{"formula": "reaction Fe(CO)₄(PF₃)(g) + e⁻ → Fe(CO)₄⁺(g) + PF₃⁻(g) + e⁻", "xc": "B2GP-PLYP-D3(BJ)//ωB97X-D3(BJ)", "remark": "not checked against measurements; the double hybrid and the other functionals disagree; a ground state's spin is unsure", "minimum energy thermochemically required for the reaction at 0 K [eV]": 11.32}
{"formula": "non-crystalline In–Ga–Zn oxide with [In]:[Ga]:[Zn] = 3:2:1", "case": "O atom (bonded to 3 In and 1 Zn; 2.90 Å from the defect) at interstitial H (charge +1; as a hydroxyl; nearest metals Ga at 2.5 Å, In at 2.6 Å, In at 2.7 Å, In at 2.8 Å and In at 2.8 Å)", "xc": "r2SCAN", "remark": "such values missed their lab check; a learned potential made the glass", "C_Q(¹⁷O) [MHz]": 1.05, "quadrupolar asymmetry parameter ηQ": 0.18}
{"formula": "RhAl", "sg": "Pm-3m", "case": "La migration by the vacancy mechanism, on Al's site, paired with a vacancy of Al, rich limits set by the pure elements or spontaneous vacancies, ignoring other compounds", "xc": "r2SCAN", "remark": "this method missed its lab check; an upper bound; diffusion in real samples may be far faster", "activation energy of diffusion with equilibrium vacancies, Rh-rich [eV]": 1.66, "activation energy of diffusion with equilibrium vacancies, Al-rich [eV]": 3.45}
{"formula": "monoclinic ZrO₂", "case": "substitutional manganese impurity at the zirconium site, charge -1, spin 2, about C1 symmetry, nucleus: O with 1 Mn at 1.93 Å and 2 Zr at 2.06 Å, 1.93 Å from the atom with the most spin", "xc": "PBEsol on HSE06 geometries", "isotropic ¹⁷O HFCC [MHz]": -1.02, "uniaxial hyperfine constant b of the oxygen-17 nucleus (A∥ = a + 2b) [MHz]": 1.63, "¹⁷O quadrupole coupling constant [MHz]": -2.75, "local spin population from Voronoi analysis [electrons]": 0.014}